r²SCAN+rVV10 predicts that polar Pca2₁ Hf0.5Zr0.5O2 containing Sr on 3.12% of cation sites together with compensating O-site vacancies on 1.56% of O sites ((001) thin film under +1% biaxial strain, one quasirandom Zr16Hf15SrO63 supercell) has an average length of bonds to Sr of 2.450 Å.